{"formula": "CeP₅", "sg": "P2₁/m, no. 11", "xc": "r2SCAN", "net spin moment [μB/atom]": 0.0}
{"formula": "AlPdSr", "sg": "Pnma, no. 62", "xc": "r2SCAN", "imaginary dielectric function ε2 (interband only) at 0.5 eV": 62, "imaginary dielectric function ε2 (interband only) at 0.75 eV": 46, "imaginary dielectric function ε2 (interband only) at 1 eV": 35, "imaginary dielectric function ε2 (interband only) at 1.25 eV": 26, "imaginary dielectric function ε2 (interband only) at 1.5 eV": 20, "imaginary dielectric function ε2 (interband only) at 2 eV": 14}
{"formula": "BaPbI4", "sg": "C2/m", "xc": "r²SCAN+rVV10", "number of electrons in occupied 5p states per Ba atom": 6.0, "centre of gravity of the occupied Ba 5p states with respect to the top of the valence band [eV]": -12.16, "number of electrons in occupied 6s states per Pb atom": 2.0, "centre of gravity of the occupied Pb 6s states with respect to the top of the valence band [eV]": -6.69, "number of electrons in occupied 6p states per Pb atom": 1.6, "number of electrons in occupied 5p states per I atom": 5.5}
{"formula": "ordered Sr₃In₀.₅Ga₀.₅", "sg": "I4/mmm, no. 139", "xc": "r2SCAN", "average Bader volume of Sr [Å³]": 39.4, "average Bader volume of In [Å³]": 58.4, "average Bader volume of Ga [Å³]": 53.1}